First-principles data

With r2SCAN+rVV10, we obtain for trigonal Ti(HPO₃)₂ in P3̄, No. 147 a theoretical E_g of 3.53 eV.
With r2SCAN, we obtain for orthorhombic LaMgSi (lanthanum magnesium silicide) in Pnma, No. 62 a heat of formation of -0.57 eV/atom.